Simulation summary

Ba3NbO6 (space group P1) by r2SCAN -> G-modulus 29 GPa, Young modulus 78 GPa
alpha-sodium disilicate by r2SCAN -> G-modulus 36 GPa, Young modulus 92 GPa [experiment: Na2Si2O5 (amorphous): shear modulus = 22.9 GPa, Young's modulus = 60.3 GPa]
LiSiBS4 (space group I-4) by r2SCAN+rVV10 -> G-modulus 29 GPa, Young modulus 73 GPa
CaAlSi (calcium aluminum silicide) (space group Pnma) by r2SCAN -> G-modulus 29 GPa, Young modulus 74 GPa
Cs$_{4}$In$_{2}$BiSb$_{3}$ (cesium indium bismuth antimonide) (space group Cmcm) by r2SCAN+rVV10 -> G-modulus 8 GPa, Young modulus 21 GPa
MgSb$_{2}$ (magnesium antimonide) (space group Immm) by r2SCAN+rVV10 -> G-modulus 27 GPa, Young modulus 71 GPa
Ge$_{2}$SeS (space group Pmc2$_{1}$) by r2SCAN+D4 -> G-modulus 21 GPa, Young modulus 50 GPa
LaMg5Sb9Se9S11 (space group Cm) by r2SCAN -> G-modulus 9 GPa, Young modulus 23 GPa
Gd$_{2}$Y$_{2}$O$_{4}$TeF$_{2}$ (space group P2$_{1}$/c) by r2SCAN -> G-modulus 46 GPa, Young modulus 118 GPa
LaY$_{3}$Sb$_{4}$ (lanthanum yttrium antimonide) (space group Pm$\bar{3}$m) by r2SCAN -> G-modulus 38 GPa, Young modulus 94 GPa
AsTe2 (space group P-3m1) by r2SCAN+rVV10 -> G-modulus 22 GPa, Young modulus 55 GPa
intermetallic HfZrRu$_{2}$ (space group Fm$\bar{3}$m) by r2SCAN -> G-modulus 99 GPa, Young modulus 256 GPa
intermetallic Mo$_{2}$Co (space group I4/mcm) by r2SCAN -> G-modulus 117 GPa, Young modulus 305 GPa
PtVO4 (space group Pmc21) by r2SCAN+U -> G-modulus 59 GPa, Young modulus 156 GPa
Li4MoO5 (space group C2/c) by r2SCAN+U -> G-modulus 75 GPa, Young modulus 179 GPa
Mg$_{3}$WO$_{2}$(OH)$_{2}$S$_{2}$ (space group P3m1) by r2SCAN+rVV10 -> G-modulus 36 GPa, Young modulus 90 GPa